The reaction [C6H4N3]* + HfCp(NMe2)3 → NMe2* + [C6H4N3]Hf(C5H5)(NMe2)2 (HfCp(NMe2)3 = (cyclopentadienyl)tris(dimethylamido)hafnium) at a full inhibitor layer of benzotriazole (bound by benzotriazole + OH* → C6H4N3* + H2O; 2.1 per nm²), less one molecule per cell, on a-SiO2 (4.1 OH/nm²) (1.45 nm² cell) was studied in rev-vdW-DF2//r²SCAN+rVV10 (remark: not checked against measurements; one patch of a glass that a learned potential made; the reference layer relaxed to a lower form; the slab has a lower form), where its energy of the adsorbed products relative to the separated reactants equals -1.27 eV and its reaction energy including product desorption, relative to the separated reactants equals -0.36 eV.